Computed values

Task: estimate the r2SCAN meta-GGA result for the Si_La–H_i center in hexagonal La2O3 (q = +2) (remark: such values missed their lab check).
Answer: initial-state O 1s binding-energy shift from the perfect crystal (mean over 2 atoms 3.7 Å from the defect's centre) 0.19 eV

Task: estimate the r2SCAN meta-GGA result for the Ta_Hf–H_i center in ZrHfO4 (Pc) (polar orthorhombic phase, alternating Hf/Zr (001) layers, charge state -2) (remark: such values missed their lab check).
Answer: initial-state O 1s binding-energy shift from the perfect crystal (mean over 2 atoms 3.0 Å from the defect's centre, the higher in value of 2 sorts there) -0.19 eV, initial-state O 1s binding-energy shift from the perfect crystal (one atom 3.1 Å from the defect's centre) -0.14 eV, initial-state O 1s binding-energy shift from the perfect crystal (one atom 3.2 Å from the defect's centre) -0.38 eV, initial-state O 1s binding-energy shift from the perfect crystal (one atom 3.5 Å from the defect's centre) -0.28 eV, initial-state O 1s binding-energy shift from the perfect crystal (one atom 3.7 Å from the defect's centre) -0.74 eV and initial-state O 1s binding-energy shift from the perfect crystal (one atom 4.3 Å from the defect's centre) -0.43 eV

Q: What does r2SCAN meta-GGA give for the Cl_O–La_Zr center in monoclinic ZrO2 (P21/c) (q = 0, 3-fold coordinated O site, host O–Zr bond lengths 2.05–2.16 Å) (remark: such values missed their lab check)?
A: The initial-state O 1s binding-energy shift from the perfect crystal (one atom 3.6 Å from the defect's centre) is 0.19 eV, the initial-state O 1s binding-energy shift from the perfect crystal (one atom 3.8 Å from the defect's centre) is 0.07 eV, the initial-state O 1s binding-energy shift from the perfect crystal (one atom 3.9 Å from the defect's centre) is -0.16 eV, the initial-state O 1s binding-energy shift from the perfect crystal (one atom 4.6 Å from the defect's centre) is 0.20 eV, the initial-state O 1s binding-energy shift from the perfect crystal (one atom 4.9 Å from the defect's centre) is 0.41 eV and the initial-state O 1s binding-energy shift from the perfect crystal (one atom 5.3 Å from the defect's centre) is -0.18 eV.